Task: estimate the HSE06 + spin-orbit coupling result for MgS0.1875Se0.8125/InAs0.25P0.75 on InAs0.25P0.75(110) (remark: this method failed a lab check: barrier for electrons).
Answer: conduction band offset ΔEc (positive if lower in MgS0.1875Se0.8125) -0.876 eV

Q: What does HSE06 + spin-orbit coupling give for a Si1−xGex (x = 0.5)/Si1−xGex (x = 0.90625) heterostructure on a (001) Si0.90625Ge0.09375 substrate?
A: The conduction band offset ΔEc (positive if lower in Si0.5Ge0.5) is 0.164 eV, the valence band offset ΔEv (positive if lower in Si0.09375Ge0.90625) is -0.432 eV, the calculated band gap Eg of Si0.5Ge0.5 is 0.826 eV and the calculated band gap Eg of Si0.09375Ge0.90625 is 0.558 eV.

Task: estimate the r2SCAN+rVV10 result for a film of potassium lutetium sulfide (0001) on neodymium oxybromide (001).
Answer: work of separation 0.16 J m⁻², shortest nearest-neighbour distance across the interface 3.47 angstrom and interfacial dipole energy -0.70 eV

Task: estimate the r2SCAN+rVV10 with HSE06 band edges result for I41/amd ZrSiO4(100) on P-421m BaS3(100).
Answer: valence band offset ΔEv (positive if lower in BaS3) -3.05 eV and conduction band offset ΔEc (positive if lower in BaS3) 0.99 eV

Q: What does dielectric-dependent PBE0 give for the Ta0.6Dy0.4O2.1/gallium nitride heterojunction (remark: a learned potential made the glass; 4f levels left out)?
A: The calculated insulator bandgap Eg is 5.955 eV.

Task: estimate the r2SCAN+rVV10 result for P4/mmm MnPt(101) on Pna21 BeSiN2(100) (remark: this method failed a lab check: work of separation).
Answer: work of separation 3.17 J m⁻²

Q: What does r2SCAN+rVV10 with HSE06 band edges give for the silver(100)/1L WSSe (S side down) contact (remark: this method failed a lab check: a barrier's change between two contacts, against spectra)?
A: The electron injection barrier is 0.398 eV and the hole injection barrier is 1.532 eV.

Q: What does r²SCAN give for Re3Os on amorphous ZrO2 (remark: a learned potential made the glass)?
A: The vacuum WF of the gate electrode with the dielectric removed is 4.694 eV and the unrelaxed W_sep is 2.661 J m⁻².